{"formula": "tetragonal AuAl", "sg": "I4/mcm, no. 140", "case": "Ni atom occupying an Al lattice site (Ni_Al), 1 in 16", "xc": "PET-OMat-S (machine-learned potential)", "substitution energy [eV]": 1.2}